First-principles data

When SiF₄ adsorbate on non-crystalline SiO₂ with an areal density of 4.1 Si-CH₃ groups per nm² (undissociated, 0.69 molecules/nm²) is calculated with ωB97M-V//r2SCAN+rVV10 (remark: not checked against measurements; one small patch, and a learned potential made the glass), the adsorbate binding energy E_b (more negative = stronger binding) is -0.41 eV.